Calculated properties

GaAlNP [Pmc21], at 9 GPa by DFT-HSE06 -> calculated smallest direct gap 1.323 eV
Sr2AlO3H [I4mm], at 6 GPa by DFT-PBEsol -> static permittivity 10.8
Y-Ag-In compound YAg2In4 [P4/mmm] by DFT-PBEsol -> density of states within about 0.2 eV of the Fermi level 0.392 states/eV per atom, shear modulus (Hill average) 32.53 GPa, Young's modulus (Hill average) 84.71 GPa, elastic constant C11 111.8 GPa, elastic constant C12 46.84 GPa, elastic constant C13 52.42 GPa
Sr3SbBr3 [Pm-3m], on the lattice of Sr3AsBr3 by DFT-HSE06 -> calculated smallest direct gap 2.040 eV